First-principles data

At the r²SCAN+rVV10 level, rock salt EuSe shows a net spin moment of 3.5 μ_B/atom. As measured, EuSe (Fm-3m) has a saturation moment per atom of 3.5 μB (rock salt, 0 K, saturation magnetisation).
At the DFT (r2SCAN) level, Fe2Pd5Pt4 intermetallic [P2/m, #10] shows a net spin moment of 0.9 μ_B/atom.
At the DFT (r2SCAN) level, Nb3V intermetallic [Cmcm, #63] shows a net spin moment of 0.0 μ_B/atom.
According to DFT (r2SCAN), La12SnGe5 (lanthanum tin germanide) [Immm, #71] has a net spin moment of 0.0 μ_B/atom.
At the DFT (r2SCAN) level, MoFe2Ni intermetallic [I-4m2, #119] shows a net spin moment of 0.9 μ_B/atom.
According to r²SCAN+U+rVV10, Tl2NiI6 (thallium nickel iodide) [C2/m, #12] has a net spin moment of 0.0 μ_B/atom.
According to r²SCAN+U+rVV10, Cs3RbMn2Br9 (cesium rubidium manganese bromide) [P-3m1, #164] has a net spin moment of 0.6 μ_B/atom.
At the DFT (r2SCAN) level, CePdIn intermetallic [P-62m, #189] shows a net spin moment of 0.0 μ_B/atom.
At the DFT (r2SCAN) level, Gd2Cu2Cd intermetallic [P4/mbm, #127] shows a net spin moment of 3.1 μ_B/atom.
According to DFT (r2SCAN), Ni3Pt12Al intermetallic [P4/mmm, #123] has a net spin moment of 0.0 μ_B/atom.
At the DFT (r2SCAN) level, VFePt6 intermetallic [P4/mmm, #123] shows a net spin moment of 0.8 μ_B/atom.
According to DFT (r2SCAN), KNaPa2S5 (potassium sodium protactinium sulfide) [I4/mcm, #140] has a net spin moment of 0.2 μ_B/atom.